Within r2SCAN+rVV10 shifted to the HSE06 gap, monoclinic Br3Cs6FH2 [C2/m] is found to have an index of refraction for b-polarized light (589 nm) of 1.67, a refractive index at 589 nm for light polarized at 50° to a of 1.67 and a n(589 nm) at 35° from c of 1.69.
TlUCl5 [C2/c] was studied in r2SCAN+U shifted to the HSE06 gap, where its n(589 nm) at 14° from c equals 1.76, its index of refraction for b-polarized light (589 nm) equals 1.82 and its refractive index at 589 nm for light polarized at 37° to a equals 1.84.
tetragonal ordered LiBr0.5Cl0.5 [P-4m2] was studied in r2SCAN shifted to the HSE06 gap, where its refractive index for 589 nm light polarised normal to the c axis equals 1.64 and its refractive index n in the crystallographic c direction at λ = 589 nm equals 1.65.
Within r2SCAN+rVV10 shifted to the HSE06 gap, monoclinic AgZrBr6 (silver zirconium bromide) [C2/m] is found to have a refractive index at 589 nm for light polarized nearly perpendicular to the ab plane of 2.20, a refractive index at 589 nm for light polarized at 13° to a of 2.25 and an index of refraction at 589 nm along a principal axis tilted 15° from b of 2.27.
orthorhombic InAl2N3 (indium aluminum nitride) [Cmc21] was studied in r2SCAN shifted to the HSE06 gap, where its na(589 nm) equals 2.23, its index of refraction for b-polarized light (589 nm) equals 2.23 and its refractive index n in the crystallographic c direction at λ = 589 nm equals 2.26.
Within r2SCAN+U shifted to the HSE06 gap, double perovskite CoLa2O6Pt is found to have a n(589 nm) at 17° from c of 2.44, a refractive index at 589 nm for light polarized at 52° to a of 2.45 and an index of refraction for b-polarized light (589 nm) of 2.46.
Within r2SCAN+U shifted to the HSE06 gap, triclinic Bi11Co2O20 (bismuth cobalt oxide) [P1] is found to have a refractive index at 589 nm for light polarized at 8° to a of 2.46, an index of refraction at 589 nm for light polarized almost perpendicular to the ac-plane of 2.54 and a n(589 nm) at 19° from c of 2.64.
tetragonal BrCl5K2Tc [I4mm] was studied in r2SCAN+rVV10 shifted to the HSE06 gap, where its refractive index for 589 nm light polarised normal to the c axis equals 1.99 and its refractive index n in the crystallographic c direction at λ = 589 nm equals 2.06.
BiSc3(BO3)4 [R32] was studied in r2SCAN shifted to the HSE06 gap, where its refractive index for 589 nm light polarised normal to the c axis equals 1.97 and its refractive index n in the crystallographic c direction at λ = 589 nm equals 1.90.
Within r2SCAN shifted to the HSE06 gap, hexagonal Li6WP4 (lithium tungsten phosphide) [P63mc] is found to have a refractive index for 589 nm light polarised normal to the c axis of 4.04 and a refractive index n in the crystallographic c direction at λ = 589 nm of 5.52.
trigonal SrMgCdCl6 (strontium magnesium cadmium chloride) [P-31c] was studied in r2SCAN+rVV10 shifted to the HSE06 gap, where its refractive index for 589 nm light polarised normal to the c axis equals 1.75 and its refractive index n in the crystallographic c direction at λ = 589 nm equals 1.74.
Within r2SCAN+U shifted to the HSE06 gap, Ca3Cr2O7 [I4/mmm] is found to have a refractive index for 589 nm light polarised normal to the c axis of 2.33 and a refractive index n in the crystallographic c direction at λ = 589 nm of 3.25.
triclinic B2BaSe6Si [P1] was studied in r2SCAN shifted to the HSE06 gap, where its refractive index at 589 nm for light polarized at 29° to a equals 2.64, its index of refraction at 589 nm along a principal axis tilted 35° from b equals 2.65 and its n(589 nm) at 41° from c equals 2.73.
monoclinic ordered CuIn0.5Ga0.5TeSe [C2] was studied in r2SCAN+rVV10 shifted to the HSE06 gap, where its index of refraction for b-polarized light (589 nm) equals 3.62, its n(589 nm) at 30° from c equals 3.63 and its refractive index at 589 nm for light polarized at 15° to a equals 3.68.
monoclinic magnesium tetraphosphide (MgP4) [P21/c] was studied in r2SCAN shifted to the HSE06 gap, where its refractive index at 589 nm for light polarized at 40° to a equals 3.17, its n(589 nm) at 31° from c equals 3.39 and its index of refraction for b-polarized light (589 nm) equals 3.55.
monoclinic Ba3Ga2Sb4 (barium gallium antimonide) [C2/c] was studied in r2SCAN+rVV10 shifted to the HSE06 gap, where its n(589 nm) at 44° from c equals 3.92, its refractive index at 589 nm for light polarized at 44° to a equals 4.34 and its index of refraction for b-polarized light (589 nm) equals 4.48.
K2Cr2GeSe6 [C2/m] was studied in r2SCAN+rVV10 shifted to the HSE06 gap, where its refractive index at 589 nm for light polarized nearly perpendicular to the ab plane equals 2.78, its index of refraction for b-polarized light (589 nm) equals 2.86 and its refractive index at 589 nm for light polarized at 6° to a equals 3.04.
tetragonal intermetallic NaPb [I41/acd] was studied in r2SCAN shifted to the HSE06 gap + spin-orbit coupling, where its refractive index for 589 nm light polarised normal to the c axis equals 2.97 and its refractive index n in the crystallographic c direction at λ = 589 nm equals 2.59.
Within r2SCAN shifted to the HSE06 gap, Sr5Ag2O8 [I4/mmm] is found to have a refractive index for 589 nm light polarised normal to the c axis of 2.44 and a refractive index n in the crystallographic c direction at λ = 589 nm of 1.91.
CdIn2UCl8 [P2/m] was studied in r2SCAN+U shifted to the HSE06 gap, where its refractive index at 589 nm for light polarized at 40° to a equals 1.89, its index of refraction for b-polarized light (589 nm) equals 1.95 and its n(589 nm) at 43° from c equals 2.00.
Within r2SCAN shifted to the HSE06 gap, monoclinic RbTlHg2F8 (rubidium thallium mercury fluoride) [P2/m] is found to have an index of refraction for b-polarized light (589 nm) of 1.63, a refractive index at 589 nm for light polarized at 36° to a of 1.66 and a n(589 nm) at 42° from c of 1.73.
triclinic Na2Co(SeO4)2·2H2O [P-1] was studied in r2SCAN+U shifted to the HSE06 gap, where its refractive index at 589 nm for light polarized at 25° to a equals 1.70, its n(589 nm) at 43° from c equals 1.71 and its index of refraction at 589 nm along a principal axis tilted 44° from b equals 1.72.
orthorhombic Na2NpO4 (sodium neptunium oxide) [Pbam] was studied in r2SCAN shifted to the HSE06 gap, where its na(589 nm) equals 1.81, its index of refraction for b-polarized light (589 nm) equals 1.96 and its refractive index n in the crystallographic c direction at λ = 589 nm equals 2.09.
Within r2SCAN+rVV10 shifted to the HSE06 gap, monoclinic K2ScNpTe4 (potassium scandium neptunium telluride) [P2/m] is found to have a refractive index at 589 nm normal to the ab plane of 2.63, a na(589 nm) of 3.44 and an index of refraction for b-polarized light (589 nm) of 3.73.
BaMn(CO3)F2 [P63/m] was studied in r2SCAN+U shifted to the HSE06 gap, where its refractive index for 589 nm light polarised normal to the c axis equals 1.71 and its refractive index n in the crystallographic c direction at λ = 589 nm equals 1.61.
Within r2SCAN+rVV10 shifted to the HSE06 gap, trigonal RbScPuBr6 (rubidium scandium plutonium bromide) [P-31c] is found to have a refractive index for 589 nm light polarised normal to the c axis of 1.76 and a refractive index n in the crystallographic c direction at λ = 589 nm of 1.89.
monoclinic C4H16In2N2Sb2Se7 [C2/c] was studied in r2SCAN+rVV10 shifted to the HSE06 gap, where its refractive index at 589 nm for light polarized at 58° to a equals 2.30, its n(589 nm) at 25° from c equals 2.46 and its index of refraction for b-polarized light (589 nm) equals 2.57.
RhPSe [Pbca] was studied in r2SCAN shifted to the HSE06 gap, where its na(589 nm) equals 5.15, its index of refraction for b-polarized light (589 nm) equals 5.36 and its refractive index n in the crystallographic c direction at λ = 589 nm equals 5.45.
monoclinic K3PdSc2O6 (potassium palladium scandium oxide) [C2/m] was studied in r2SCAN shifted to the HSE06 gap, where its refractive index at 589 nm for light polarized nearly perpendicular to the ab plane equals 2.00, its index of refraction for b-polarized light (589 nm) equals 2.19 and its refractive index at 589 nm for light polarized at 7° to a equals 2.23.
Within r2SCAN+U shifted to the HSE06 gap, trigonal Mg2Ti4O9 (magnesium titanium oxide) [P-3c1] is found to have a refractive index for 589 nm light polarised normal to the c axis of 1.83 and a refractive index n in the crystallographic c direction at λ = 589 nm of 0.34.
Within r2SCAN shifted to the HSE06 gap, trigonal Sr3Cu2Cd2As4 (strontium copper cadmium arsenide) [P-3m1] is found to have a refractive index for 589 nm light polarised normal to the c axis of 3.89 and a refractive index n in the crystallographic c direction at λ = 589 nm of 3.83.
orthorhombic barium fluoride [Pnma] was studied in r2SCAN shifted to the HSE06 gap, where its na(589 nm) equals 1.56, its index of refraction for b-polarized light (589 nm) equals 1.56 and its refractive index n in the crystallographic c direction at λ = 589 nm equals 1.57. Experiment gives it a refractive index of 1.518 (9-coordinated Ba, at 589 nm, mean over crystal directions if anisotropic).